First-principles data

According to r2SCAN+U, Li2FeF4 (space group I4/mmm) has a calculated band gap of 2.7 eV.